carbon disulphide in Pa-3, No. 205 by LDA → relative total energy (Cmce phase taken as zero) 1170 meV per atom
elemental bromine in Immm, No. 71 by LDA (VWN) (remark: doubtful: it includes the strain energy of another functional's geometry) → relative total energy (Cmce phase taken as zero) 45.47 meV per atom